DFT results

Compound & Case & Method & Remark & Result \\
\hline
gaseous WOBr2 & name: dibromooxotungsten & CCSD(T)//ωB97X-D3(BJ) & not checked against measurements; a ground state's spin is unsure & vertical ionization potential 8.62 eV; adiabatic ionization potential 8.48 eV; electron affinity at the fixed neutral geometry 2.00 eV; EA_adiab 2.09 eV \\
Pca2_1 Hf$_{0.5}$Zr$_{0.5}$O$_2$ (111) slab in vacuum (5 cation layers) & polar axis c, Hf and Zr in alternate planes, with 5 H2O taken up on each face per 45 Å² cell & r2SCAN+rVV10 & not checked against measurements & mean q$_{Bader}$ of H$_2$O bound to 1 cation (P+ surface) -0.02 e \\
the gas-phase reaction SiHCl3 + H2O → SiCl3(OH) + H2 & - & transition-state theory on r2SCAN-D4//PBE0-D3(BJ) & not checked against measurements; the barrier from the reactants' complex may be much higher & base-10 logarithm of the per-molecule reaction rate in s⁻¹ at 200 °C and p(co-reactant) = 100 Pa -11.3; base-10 logarithm of the per-molecule reaction rate in s⁻¹ at 300 °C and p(co-reactant) = 100 Pa -8.8; base-10 logarithm of the per-molecule reaction rate in s⁻¹ at 400 °C and p(co-reactant) = 100 Pa -7.1 \\
a-InGaZnO$_4$ & O atom (neighbours Ga at 1.88 Å (which has 4 O), Zn at 1.94 Å (4 O), In at 2.09 Å (4 O), Zn at 2.44 Å (5 O); 3.27 Å from the defect) at interstitial H (charge -1; as H on metal; nearest metals In at 1.8 Å, In at 2.0 Å, Ga at 2.7 Å, Zn at 2.7 Å and Zn at 3.0 Å) & r2SCAN & not checked against measurements; a learned potential made the glass; usually not the lowest form at this charge; includes a lasting rearrangement of the glass; without the cell's charged background, about 0.2 eV higher per unit of positive charge; with the core hole its sign may differ & initial-state O 1s core-level binding energy shift relative to the O average in the defect-free film 0.30 eV; O 1s binding energy shift in the initial-state approximation, relative to the same atom without the defect 0.29 eV \\